Computed values

Task: estimate the r2SCAN meta-GGA result for NbV3W4 [P4/mmm].
Answer: mean Bader charge on niobium atoms 0.58 e, mean Bader charge on vanadium atoms 0.75 e and mean Bader charge on tungsten atoms -0.71 e

Q: What does r2SCAN meta-GGA give for Ti3Ni3PdAs4 [Pm]?
A: The mean Bader charge on titanium atoms is 1.45 e, the mean Bader charge on nickel atoms is -0.13 e, the mean Bader charge on palladium atoms is -0.60 e and the mean Bader charge on arsenic atoms is -0.84 e.

Q: What does r²SCAN+U give for KUSiO5 [C2/c]?
A: The mean Bader charge on potassium atoms is 0.86 e, the mean Bader charge on uranium atoms is 2.93 e, the mean Bader charge on silicon atoms is 3.31 e and the mean Bader charge on oxygen atoms is -1.42 e.

Q: What does r2SCAN meta-GGA give for CaPt3Ga2 [P6/mmm]?
A: The mean Bader charge on calcium atoms is 1.49 e, the mean Bader charge on platinum atoms is -0.90 e and the mean Bader charge on gallium atoms is 0.60 e.

Q: What does r2SCAN meta-GGA give for Sc3Ag2Ga3 [Cmcm]?
A: The mean Bader charge on scandium atoms is 1.53 e, the mean Bader charge on silver atoms is -1.00 e and the mean Bader charge on gallium atoms is -0.87 e.

Q: What does r²SCAN+rVV10 give for Y4As3 [R-3m]?
A: The mean Bader charge on yttrium atoms is 1.44 e and the mean Bader charge on arsenic atoms is -1.92 e.

Q: What does r²SCAN+rVV10 give for Sn2OF2 [C2/m]?
A: The mean Bader charge on tin atoms is 1.48 e, the mean Bader charge on oxygen atoms is -1.30 e and the mean Bader charge on fluorine atoms is -0.83 e.

Q: What does r2SCAN meta-GGA give for SrCrO4 [Cmcm]?
A: The mean Bader charge on strontium atoms is 1.70 e, the mean Bader charge on chromium atoms is 2.19 e and the mean Bader charge on oxygen atoms is -0.97 e.

Q: What does r2SCAN meta-GGA give for Gd2Zr2O7 [C2/m]?
A: The mean Bader charge on gadolinium atoms is 2.19 e, the mean Bader charge on zirconium atoms is 2.59 e and the mean Bader charge on oxygen atoms is -1.37 e.

Task: estimate the r²SCAN+rVV10 result for Sr2PtBiN [P4/mmm].
Answer: mean Bader charge on strontium atoms 1.42 e, mean Bader charge on platinum atoms -0.18 e, mean Bader charge on bismuth atoms -1.43 e and mean Bader charge on nitrogen atoms -1.23 e

Q: What does r2SCAN meta-GGA give for CaRhF5 [C2/c]?
A: The mean Bader charge on calcium atoms is 1.71 e, the mean Bader charge on rhodium atoms is 1.72 e and the mean Bader charge on fluorine atoms is -0.69 e.

Q: What does r2SCAN meta-GGA give for Sc8CP3Se4 [R-3m]?
A: The mean Bader charge on scandium atoms is 1.69 e, the mean Bader charge on carbon atoms is -2.27 e, the mean Bader charge on phosphorus atoms is -1.88 e and the mean Bader charge on selenium atoms is -1.39 e.

Q: What does r2SCAN meta-GGA give for Y2Pd4Ga5 [Fmmm]?
A: The mean Bader charge on yttrium atoms is 1.76 e, the mean Bader charge on palladium atoms is -0.92 e and the mean Bader charge on gallium atoms is 0.03 e.

Task: estimate the r2SCAN meta-GGA result for LaRhPd [Imma].
Answer: mean Bader charge on lanthanum atoms 1.36 e, mean Bader charge on rhodium atoms -0.72 e and mean Bader charge on palladium atoms -0.65 e

Task: estimate the r2SCAN meta-GGA result for Nb4FeSi3 [I4/mcm].
Answer: mean Bader charge on niobium atoms 0.81 e, mean Bader charge on iron atoms 0.09 e and mean Bader charge on silicon atoms -1.11 e

Q: What does r2SCAN meta-GGA give for CrNi3As4 [P2/m]?
A: The mean Bader charge on chromium atoms is 0.95 e, the mean Bader charge on nickel atoms is 0.14 e and the mean Bader charge on arsenic atoms is -0.34 e.

Q: What does r2SCAN meta-GGA give for Ba3In2Ga3 [P63/mmc]?
A: The mean Bader charge on barium atoms is 1.12 e, the mean Bader charge on indium atoms is -0.75 e and the mean Bader charge on gallium atoms is -0.62 e.

Task: estimate the r2SCAN meta-GGA result for Rh2InSn [I4/mmm].
Answer: mean Bader charge on rhodium atoms -0.67 e, mean Bader charge on indium atoms 0.71 e and mean Bader charge on tin atoms 0.63 e

Task: estimate the r²SCAN+U+rVV10 result for K2Mo2O5(C2O4)2·2H2O [P21/c].
Answer: mean Bader charge on potassium atoms 0.90 e, mean Bader charge on molybdenum atoms 2.83 e, mean Bader charge on hydrogen atoms 0.65 e, mean Bader charge on carbon atoms 1.74 e and mean Bader charge on oxygen atoms -1.14 e

Q: What does r²SCAN+rVV10 give for Ag2MgSnSe4 [I-42m]?
A: The mean Bader charge on silver atoms is 0.32 e, the mean Bader charge on magnesium atoms is 1.64 e, the mean Bader charge on tin atoms is 1.30 e and the mean Bader charge on selenium atoms is -0.90 e.

Task: estimate the r²SCAN+rVV10 result for LiCrP2S6 [C2/c].
Answer: mean Bader charge on lithium atoms 0.90 e, mean Bader charge on chromium atoms 1.41 e, mean Bader charge on phosphorus atoms 1.27 e and mean Bader charge on sulfur atoms -0.81 e

Q: What does r2SCAN meta-GGA give for MgZrInGa [Pmmm]?
A: The mean Bader charge on magnesium atoms is 1.50 e, the mean Bader charge on zirconium atoms is 0.88 e, the mean Bader charge on indium atoms is -1.16 e and the mean Bader charge on gallium atoms is -1.22 e.

Q: What does r²SCAN+rVV10 give for KI [Fm-3m]?
A: The mean Bader charge on potassium atoms is 0.83 e and the mean Bader charge on iodine atoms is -0.83 e.

Q: What does r2SCAN meta-GGA give for BaAu2Ga5 [C2/m]?
A: The mean Bader charge on barium atoms is 1.29 e, the mean Bader charge on gold atoms is -1.08 e and the mean Bader charge on gallium atoms is 0.17 e.